LiLa2AuO2TeS [Pmm2], 1 + 1 superlattice by DFT (PBEsol) (remark: doubtful) -> CBM effective mass 0.30 m₀
AuPtTaMg [P4mm], m/n superlattice, m = 1, n = 1 by r2SCAN meta-GGA -> bulk modulus B0 155 GPa
Co₃Ir [Imm2] by DFT (PBEsol) -> net magnetic moment μ 1.26 μB/atom
MgCaSrH₆ [P3m1], m/n superlattice, m = 1, n = 1 by r2SCAN meta-GGA -> atomic volume 11.2 A^3/atom
MnTaO₂F₄ [P4/mmm], m/n superlattice, m = 1, n = 1 by r2SCAN meta-GGA -> density ρ 4.812 g/cm^3, average nearest-neighbor distance 1.924 Å, a-axis lattice constant 4.001 Å, cell parameter along the c axis 7.412 Å, avg. distance from Ta to its 6 NNs 1.947 Å, avg. distance from Mn to its 6 NNs 1.956 Å
CrCo2Ru [I-4m2] by DFT (PBEsol) -> enthalpy of formation 0.07 eV atom⁻¹
PtNi₄Fe [Amm2] by DFT (PBEsol) -> density ρ 11.81 g/cm^3, average nearest-neighbor distance 2.469 Å, a-axis lattice constant 3.581 Å, lattice parameter b 3.580 Å, cell parameter along the c axis 10.65 Å, avg. distance from Ni to its 12 NNs 2.523 Å
InPtSi [P4/nmm] by DFT (PBEsol) -> density of electronic states g(E) within roughly 0.4 eV on either side of the Fermi level 0.329 states/eV per atom